Relaxed structures from a DFT study of Mn on Ga's site at the Ga core of the Lomer edge dislocation in GaAs (F-43m)

They can include metastable forms and reference structures, such as a clean host or a free molecule. Learned potentials proposed many of the starting structures, and made any amorphous part.

The defect in the dipole's cell (As280Ga279Mn, charge -1, net moment 5 μB), relaxed in r2SCAN:
560
Lattice="19.9079 -20.1493 -2.0116 19.9108 20.1493 1.9971 0 0 16.0337" pbc="T T T"
Ga 19.961 -18.001 -0.008
As 22.055 -16.567 -0.01
As 18.078 -16.514 -0.008
Ga 24.43 -12.282 -0.012
Ga 20.439 -12.249 -0.008
Ga 16.544 -12.143 -0.007
Ga 12.631 -11.98 -0.005
As 26.499 -10.865 -0.003
As 18.53 -10.755 -0.007
As 22.45 -10.81 -0.009
As 10.615 -10.675 -0.004
As 14.638 -10.681 -0.006
Ga 8.633 -6.676 -0.004
Ga 12.598 -6.676 -0.006
Ga 16.495 -6.563 -0.006
Ga 20.364 -6.473 -0.008
Ga 24.372 -6.464 -0.01
Ga 28.466 -6.38 -0.012
Ga 32.586 -6.381 -0.013
As 10.615 -5.365 -0.005
As 6.73 -5.223 -0.004
As 14.502 -5.224 -0.006
As 18.352 -5.036 -0.008
As 22.312 -5.022 -0.009
As 26.354 -4.973 -0.01
As 34.698 -4.973 -0.012
As 30.526 -4.854 -0.012
Ga 9.399 -1.235 -0.005
Ga 11.834 -1.236 -0.005
Ga 5.572 -0.812 -0.002
Ga 15.659 -0.812 -0.007
Ga 1.556 -0.735 -0.001
Ga 19.678 -0.736 -0.008
Ga 23.72 -0.696 -0.009
Ga 37.333 -0.696 -0.014
Ga 27.815 -0.621 -0.011
Ga 33.238 -0.62 -0.013
As 19.56 -19.402 1.996
Ga 18.295 -15.096 1.996
Ga 22.265 -15.14 1.993
As 20.331 -13.674 1.995
As 24.353 -13.739 1.991
As 16.477 -13.522 1.998
Ga 18.529 -9.36 1.997
Ga 22.452 -9.365 1.995
Ga 26.492 -9.385 1.997
Ga 10.616 -9.332 1.999
Ga 14.626 -9.334 1.998
As 8.607 -8.019 2
As 12.624 -8.019 1.998
As 16.576 -7.934 1.998
As 20.468 -7.898 1.996
As 24.457 -7.92 1.997
As 28.512 -7.875 1.993
Ga 10.616 -4.032 2
Ga 6.848 -3.861 2.001
Ga 14.385 -3.861 1.999
Ga 18.153 -3.621 1.995
Ga 22.122 -3.591 1.995
Ga 26.216 -3.519 1.994
Ga 34.837 -3.519 1.992
Ga 30.526 -3.362 1.992
As 8.795 -2.513 2
As 12.437 -2.515 2
As 5.126 -2.21 2.001
As 16.107 -2.21 1.995
As 20.041 -2.143 1.996
As 24.054 -2.115 1.995
As 36.998 -2.115 1.99
As 28.22 -2.023 1.994
As 32.832 -2.023 1.992
Ga 8.234 1.901 2.019
Ga 12.999 1.901 2.015
Ga 4.08 2.108 2.001
Ga 17.153 2.108 1.994
Ga 21.181 2.149 1.996
Ga 25.123 2.207 1.995
Ga 35.928 2.206 1.99
Ga 28.789 2.682 1.993
Ga 32.258 2.678 1.992
As 10.616 3.048 2.013
As 6.269 3.464 1.992
As 14.964 3.464 1.988
As 19.087 3.583 1.996
As 23.062 3.636 1.996
As 26.766 3.933 1.994
As 34.282 3.929 1.991
As 30.525 4.276 1.992
Ga 8.574 7.724 1.98
Ga 12.66 7.724 1.979
Ga 16.712 7.867 1.996
Ga 20.704 7.901 1.996
Ga 24.597 8.008 1.994
Ga 28.511 8.17 1.993
As 10.617 9.236 1.996
As 14.643 9.284 2.007
As 18.692 9.339 1.998
As 22.612 9.397 1.995
As 26.504 9.469 1.994
Ga 24.648 13.587 1.994
Ga 16.772 13.685 1.999
Ga 20.779 13.676 1.997
As 18.831 15.127 1.998
As 22.791 15.114 1.996
Ga 19.957 -18.001 4
As 22.049 -16.564 3.999
As 18.077 -16.513 4
Ga 24.436 -12.286 3.996
Ga 20.442 -12.25 3.999
Ga 16.547 -12.144 4.001
Ga 12.631 -11.98 4.003
As 26.514 -10.884 3.995
As 18.532 -10.755 4.001
As 22.455 -10.813 3.998
As 10.615 -10.676 4.003
As 14.639 -10.681 4.002
Ga 8.633 -6.677 4.005
Ga 12.599 -6.677 4.003
Ga 16.496 -6.564 4.002
Ga 20.364 -6.474 4
Ga 24.372 -6.464 4.001
Ga 28.468 -6.381 3.997
Ga 32.584 -6.381 3.996
As 10.615 -5.367 4.003
As 6.729 -5.224 4.005
As 14.503 -5.225 4.003
As 18.352 -5.036 4
As 22.313 -5.022 4.001
As 26.355 -4.974 3.998
As 34.697 -4.974 3.996
As 30.526 -4.854 3.997
Ga 9.398 -1.237 4.006
Ga 11.834 -1.238 4.006
Ga 5.557 -0.823 4.011
Ga 15.675 -0.823 4.006
Ga 1.551 -0.736 4.006
Ga 19.682 -0.736 3.999
Ga 23.722 -0.696 3.999
Ga 37.331 -0.696 3.994
Ga 27.815 -0.621 3.998
Ga 33.238 -0.619 3.996
As 7.74 0.519 4.01
As 13.491 0.519 4.006
As 3.684 0.699 4.004
As 17.549 0.699 3.997
As 21.581 0.747 3.999
As 25.619 0.818 3.999
As 35.434 0.818 3.994
As 29.278 1.344 3.997
As 31.767 1.341 3.996
Ga 10.616 4.588 3.982
Ga 6.415 4.907 3.995
Ga 14.818 4.906 3.991
Ga 18.877 5.009 3.998
Ga 22.846 5.054 3.999
Ga 26.677 5.306 3.998
Ga 34.373 5.303 3.995
Ga 30.526 5.576 3.997
As 8.589 6.209 3.99
As 12.644 6.209 3.989
As 16.789 6.41 3.999
As 20.81 6.476 4
As 24.662 6.63 3.998
As 28.516 6.835 3.997
As 32.536 6.834 3.996
Ga 10.618 10.738 3.995
Ga 14.652 10.764 4.006
Ga 18.691 10.784 4.002
Ga 22.614 10.791 3.999
Ga 26.516 10.815 3.998
As 16.686 12.229 4.006
As 24.566 12.217 3.998
As 12.631 12.274 4.004
As 20.674 12.252 4.001
Ga 22.99 16.529 3.999
Ga 19.022 16.559 4.002
As 21.102 18.006 4
As 19.56 -19.403 6.005
Ga 18.295 -15.096 6.005
Ga 22.263 -15.141 6.004
As 20.331 -13.673 6.004
As 24.351 -13.737 6.003
As 16.477 -13.521 6.006
Ga 18.531 -9.361 6.005
Ga 22.456 -9.367 6.003
Ga 26.501 -9.399 6.002
Ga 10.616 -9.334 6.008
Ga 14.628 -9.336 6.006
As 8.606 -8.021 6.008
As 12.625 -8.021 6.006
As 16.578 -7.935 6.006
As 20.471 -7.9 6.004
As 24.464 -7.928 6.002
As 28.513 -7.877 6.001
Ga 10.616 -4.036 6.009
Ga 6.847 -3.864 6.01
Ga 14.386 -3.865 6.008
Ga 18.157 -3.625 6.006
Ga 22.123 -3.59 6.003
Ga 26.217 -3.518 6.002
Ga 34.836 -3.519 6
Ga 30.526 -3.361 6.001
As 8.795 -2.517 6.008
As 12.438 -2.519 6.008
As 5.121 -2.217 6.012
As 16.111 -2.217 6.007
As 20.043 -2.144 6.004
As 24.055 -2.115 6.003
As 36.997 -2.115 5.998
As 28.221 -2.022 6.002
As 32.832 -2.022 6
Ga 8.188 1.904 6.009
Ga 13.045 1.904 6.005
Ga 4.063 2.1 6.01
Ga 17.17 2.1 6.003
Ga 21.185 2.148 6.004
Ga 25.124 2.207 6.004
Ga 35.927 2.206 5.998
Ga 28.789 2.682 6.002
Ga 32.258 2.679 6
As 10.616 3.105 6.016
As 6.246 3.468 6.007
As 14.987 3.467 6.003
As 19.092 3.585 6.004
As 23.064 3.638 6.004
As 26.766 3.933 6.002
As 34.282 3.93 6
As 30.525 4.276 6.001
Ga 8.603 7.706 5.999
Ga 12.631 7.706 5.997
Ga 16.706 7.863 6.003
Ga 20.7 7.9 6.004
Ga 24.595 8.008 6.002
Ga 28.51 8.17 6.001
As 10.617 9.239 6.005
As 14.628 9.265 6.004
As 18.686 9.336 6.005
As 22.609 9.396 6.003
As 26.503 9.469 6.002
Ga 24.647 13.586 6.003
Ga 16.772 13.685 6.009
Ga 20.779 13.676 6.005
As 18.83 15.128 6.007
As 22.79 15.114 6.003
Ga 19.957 -18.001 8.009
As 22.049 -16.564 8.009
As 18.077 -16.512 8.009
Ga 20.443 -12.25 8.009
Ga 24.436 -12.286 8.01
Ga 16.547 -12.144 8.011
Ga 12.631 -11.98 8.011
As 26.514 -10.885 8.009
As 18.533 -10.756 8.01
As 22.455 -10.813 8.008
As 10.615 -10.676 8.012
As 14.639 -10.681 8.011
Ga 8.633 -6.679 8.013
Ga 12.599 -6.679 8.011
Ga 16.497 -6.566 8.01
Ga 20.366 -6.476 8.008
Ga 24.372 -6.464 8.004
Ga 28.468 -6.381 8.006
Ga 32.584 -6.381 8.005
As 10.615 -5.37 8.011
As 6.729 -5.227 8.013
As 14.503 -5.228 8.011
As 18.355 -5.04 8.008
As 22.314 -5.023 8.006
As 26.355 -4.974 8.005
As 34.696 -4.974 8.003
As 30.526 -4.854 8.004
Ga 9.399 -1.241 8.012
Ga 11.834 -1.242 8.012
Ga 5.557 -0.823 8.015
Ga 15.675 -0.823 8.009
Ga 1.549 -0.739 8.016
Ga 19.684 -0.739 8.009
Ga 23.722 -0.696 8.007
Ga 37.331 -0.696 8.003
Ga 27.815 -0.621 8.006
Ga 33.237 -0.619 8.004
As 7.75 0.526 8.014
As 13.482 0.525 8.01
As 3.682 0.697 8.016
As 17.55 0.697 8.008
As 21.581 0.747 8.008
As 25.619 0.818 8.008
As 35.434 0.818 8.002
As 29.278 1.345 8.006
As 31.767 1.341 8.005
Ga 10.617 4.624 8.011
Ga 6.409 4.907 8.014
Ga 14.825 4.906 8.01
Ga 18.879 5.009 8.009
Ga 22.846 5.054 8.008
Ga 26.677 5.307 8.006
Ga 34.373 5.304 8.004
Ga 30.526 5.577 8.005
As 8.584 6.213 8.013
As 12.649 6.213 8.012
As 16.79 6.412 8.01
As 20.81 6.477 8.009
As 24.662 6.63 8.007
As 28.516 6.836 8.006
As 32.536 6.834 8.004
Ga 10.618 10.738 8.012
Ga 14.642 10.75 8.011
Ga 18.687 10.782 8.01
Ga 22.612 10.79 8.008
Ga 26.514 10.814 8.007
As 16.678 12.221 8.011
As 20.671 12.25 8.008
As 24.564 12.216 8.007
As 12.63 12.272 8.012
Ga 22.986 16.524 8.01
Ga 19.021 16.559 8.01
As 21.101 18.006 8.008
As 19.56 -19.403 10.014
Ga 18.295 -15.096 10.014
Ga 22.265 -15.14 10.015
As 20.331 -13.674 10.013
As 24.352 -13.739 10.014
As 16.477 -13.522 10.015
Ga 18.529 -9.361 10.014
Ga 22.452 -9.365 10.011
Ga 26.492 -9.386 10.007
Ga 10.616 -9.333 10.016
Ga 14.627 -9.335 10.015
As 8.606 -8.02 10.018
As 12.625 -8.02 10.016
As 16.577 -7.935 10.015
As 20.468 -7.898 10.013
As 24.457 -7.92 10.007
As 28.512 -7.875 10.009
Ga 10.616 -4.037 10.015
Ga 6.847 -3.864 10.017
Ga 14.386 -3.865 10.015
Ga 18.158 -3.626 10.012
Ga 22.124 -3.592 10.011
Ga 26.217 -3.519 10.01
Ga 34.836 -3.519 10.008
Ga 30.526 -3.362 10.009
As 8.795 -2.518 10.015
As 12.438 -2.52 10.016
As 5.12 -2.218 10.017
As 16.112 -2.218 10.011
As 20.043 -2.145 10.013
As 24.055 -2.115 10.011
As 36.997 -2.115 10.007
As 28.221 -2.023 10.01
As 32.832 -2.023 10.008
Ga 8.188 1.904 10.019
Ga 13.045 1.904 10.015
Ga 4.063 2.1 10.022
Ga 17.171 2.1 10.015
Ga 21.185 2.148 10.013
Ga 25.124 2.207 10.012
Ga 35.927 2.206 10.007
Ga 28.789 2.682 10.01
Ga 32.258 2.679 10.009
As 10.616 3.105 10.008
As 6.246 3.468 10.021
As 14.987 3.467 10.018
As 19.092 3.585 10.014
As 23.064 3.638 10.013
As 26.766 3.933 10.01
As 34.282 3.929 10.008
As 30.525 4.276 10.009
Ga 8.603 7.705 10.029
Ga 12.631 7.705 10.027
Ga 16.706 7.863 10.017
Ga 20.7 7.9 10.014
Ga 24.594 8.008 10.012
Ga 28.51 8.17 10.01
As 10.617 9.239 10.02
As 14.628 9.264 10.018
As 18.686 9.336 10.015
As 22.609 9.396 10.012
As 26.502 9.469 10.011
Ga 24.646 13.585 10.011
Ga 16.772 13.685 10.013
Ga 20.776 13.674 10.013
As 18.83 15.127 10.012
As 22.788 15.11 10.012
Ga 19.961 -18.001 12.017
As 22.055 -16.567 12.017
As 18.078 -16.514 12.017
Ga 24.43 -12.282 12.017
Ga 20.439 -12.249 12.017
Ga 16.545 -12.144 12.019
Ga 12.631 -11.98 12.02
As 26.499 -10.866 12.007
As 18.53 -10.755 12.018
As 22.45 -10.81 12.015
As 10.615 -10.676 12.021
As 14.638 -10.681 12.019
Ga 8.633 -6.678 12.022
Ga 12.599 -6.677 12.019
Ga 16.496 -6.564 12.019
Ga 20.364 -6.474 12.017
Ga 24.372 -6.464 12.015
Ga 28.467 -6.38 12.014
Ga 32.586 -6.381 12.013
As 10.615 -5.367 12.021
As 6.729 -5.225 12.022
As 14.503 -5.226 12.02
As 18.352 -5.036 12.018
As 22.313 -5.023 12.016
As 26.354 -4.973 12.014
As 34.698 -4.973 12.012
As 30.526 -4.854 12.013
Ga 9.399 -1.238 12.018
Ga 11.834 -1.239 12.018
Ga 5.556 -0.824 12.018
Ga 15.676 -0.824 12.013
Ga 1.551 -0.737 12.025
Ga 19.682 -0.737 12.018
Ga 23.722 -0.696 12.016
Ga 37.331 -0.696 12.011
Ga 27.815 -0.622 12.014
Ga 33.238 -0.62 12.012
As 7.74 0.518 12.018
As 13.492 0.518 12.014
As 3.683 0.698 12.027
As 17.549 0.699 12.02
As 21.581 0.747 12.017
As 25.619 0.818 12.016
As 35.434 0.817 12.011
As 29.278 1.344 12.014
As 31.767 1.34 12.013
Ga 10.617 4.587 12.042
Ga 6.415 4.907 12.033
Ga 14.819 4.906 12.03
Ga 18.877 5.009 12.02
Ga 22.846 5.054 12.017
Ga 26.677 5.306 12.015
Ga 34.373 5.303 12.013
Ga 30.526 5.576 12.014
As 8.589 6.209 12.037
As 12.644 6.208 12.035
As 16.789 6.41 12.021
As 20.81 6.476 12.018
As 24.662 6.63 12.016
As 28.516 6.835 12.015
As 32.536 6.834 12.013
Ga 10.618 10.738 12.03
Ga 14.652 10.764 12.017
Ga 18.691 10.784 12.018
Ga 22.613 10.79 12.016
Ga 26.515 10.815 12.015
As 16.686 12.229 12.016
As 24.565 12.216 12.016
As 12.631 12.274 12.02
As 20.673 12.251 12.017
Ga 22.985 16.523 12.016
Ga 19.02 16.558 12.018
As 21.1 18.005 12.018
As 19.563 -19.402 14.022
Ga 18.289 -15.096 14.022
Ga 22.253 -15.138 14.021
As 20.322 -13.673 14.021
As 24.33 -13.737 14.02
As 16.473 -13.521 14.023
Ga 18.529 -9.36 14.022
Ga 22.452 -9.365 14.02
Ga 26.494 -9.389 14.019
Ga 10.616 -9.333 14.025
Ga 14.627 -9.335 14.023
As 8.607 -8.019 14.026
As 12.624 -8.019 14.024
As 16.576 -7.934 14.023
As 20.468 -7.898 14.021
As 24.458 -7.922 14.019
As 28.511 -7.875 14.018
Ga 10.616 -4.033 14.024
Ga 6.848 -3.861 14.025
Ga 14.385 -3.862 14.023
Ga 18.153 -3.621 14.022
Ga 22.122 -3.591 14.02
Ga 26.216 -3.519 14.019
Ga 34.837 -3.519 14.017
Ga 30.526 -3.362 14.018
As 8.795 -2.514 14.024
As 12.437 -2.515 14.024
As 5.126 -2.21 14.029
As 16.107 -2.21 14.023
As 20.041 -2.144 14.022
As 24.053 -2.115 14.02
As 36.998 -2.115 14.016
As 28.22 -2.023 14.019
As 32.832 -2.023 14.017
Ga 8.235 1.9 14.008
Ga 12.998 1.899 14.004
Ga 4.081 2.108 14.03
Ga 17.153 2.108 14.023
Ga 21.181 2.148 14.021
Ga 25.123 2.206 14.02
Ga 35.928 2.206 14.015
Ga 28.789 2.682 14.018
Ga 32.258 2.678 14.017
As 10.616 3.047 14.012
As 6.269 3.464 14.036
As 14.964 3.463 14.032
As 19.087 3.582 14.023
As 23.062 3.636 14.021
As 26.766 3.932 14.019
As 34.282 3.929 14.017
As 30.525 4.276 14.018
Ga 8.575 7.724 14.047
Ga 12.66 7.724 14.045
Ga 16.712 7.868 14.025
Ga 20.704 7.901 14.022
Ga 24.596 8.008 14.02
Ga 28.511 8.17 14.019
As 10.617 9.236 14.029
As 14.643 9.284 14.016
As 18.692 9.339 14.022
As 22.611 9.396 14.02
As 26.504 9.469 14.02
Ga 24.647 13.586 14.02
Ga 16.772 13.685 14.023
Ga 20.779 13.676 14.022
As 18.83 15.127 14.022
As 22.79 15.113 14.022
As 7.76 0.538 16.031
As 13.472 0.538 16.027
As 3.69 0.7 16.033
As 17.542 0.7 16.025
As 21.578 0.747 16.025
As 25.618 0.818 16.025
As 35.435 0.817 16.019
As 29.278 1.344 16.023
As 31.767 1.34 16.021
Mn 10.617 4.647 16.029
Ga 6.409 4.941 16.031
Ga 14.825 4.941 16.027
Ga 18.889 5.011 16.026
Ga 22.852 5.054 16.025
Ga 26.68 5.306 16.023
Ga 34.371 5.303 16.021
Ga 30.526 5.576 16.022
As 8.55 6.245 16.03
As 12.684 6.245 16.029
As 16.811 6.412 16.027
As 20.82 6.477 16.026
As 24.666 6.63 16.024
As 28.517 6.836 16.023
As 32.535 6.835 16.021
Ga 10.618 10.739 16.03
Ga 14.65 10.76 16.028
Ga 18.691 10.784 16.027
Ga 22.614 10.791 16.025
Ga 26.516 10.815 16.024
As 16.684 12.227 16.028
As 24.566 12.217 16.024
As 12.632 12.275 16.029
As 20.674 12.252 16.026
Ga 22.99 16.528 16.026
Ga 19.022 16.559 16.027
As 21.102 18.006 16.026
